Calculations on CsCeO(AsO4) (space group C2/c) with DFT (r2SCAN) yield a minimum arsenic–oxygen bond distance d_min of 1.70 Å, a minimum cerium–oxygen bond distance d_min of 2.10 Å and a minimum cesium–oxygen bond distance d_min of 2.92 Å.
Calculations on Co3Ni13 intermetallic (space group Amm2) with DFT (r2SCAN) yield a nearest-neighbour Co–Co distance of 2.44 Å, a nearest-neighbour Ni–Ni distance of 2.44 Å and a minimum cobalt–nickel bond distance d_min of 2.45 Å.
With DFT (r2SCAN), we obtain for RuIr (space group Pmmn) a minimum ruthenium–iridium bond distance d_min of 2.67 Å and a nearest-neighbour Ru–Ru distance of 2.67 Å.
With DFT (r2SCAN), we obtain for LaAgOS (lanthanum silver oxysulfide) (space group P4bm) a minimum lanthanum–oxygen bond distance d_min of 2.36 Å and a minimum silver–sulfur bond distance d_min of 2.51 Å.
With DFT (r2SCAN), we obtain for LaRhPdSbAs (space group P4/nmm) a minimum rhodium–arsenic bond distance d_min of 2.47 Å, a minimum rhodium–antimony bond distance d_min of 2.62 Å, a minimum palladium–antimony bond distance d_min of 2.69 Å and a minimum lanthanum–arsenic bond distance d_min of 3.27 Å.
With r2SCAN+rVV10, we obtain for K3TmBi2S6 (potassium thulium bismuth sulfide) (space group C2/m) a minimum thulium–sulfur bond distance d_min of 2.73 Å, a minimum bismuth–sulfur bond distance d_min of 2.83 Å and a minimum potassium–sulfur bond distance d_min of 3.14 Å.
Calculations on Ca3Pa2MgP6 (calcium protactinium magnesium phosphide) (space group C2/m) with DFT (r2SCAN) yield a minimum protactinium–phosphorus bond distance d_min of 2.75 Å, a minimum magnesium–phosphorus bond distance d_min of 2.83 Å and a minimum calcium–phosphorus bond distance d_min of 2.90 Å.
With DFT (r2SCAN), we obtain for TmCo4B4 (space group P42/nmc) a nearest-neighbour B–B distance of 1.75 Å, a minimum cobalt–boron bond distance d_min of 2.03 Å and a minimum thulium–cobalt bond distance d_min of 2.79 Å.